Simulation summary

DFT (PBEsol) predicts that Sn2NiCu5 [Pmm2] (+2.4% uniaxial strain along [001]) has a N(E) within ~0.2 eV of E_F of 0.339 states/eV per atom and a uniaxial normal stress (compression negative) of 2.227 GPa.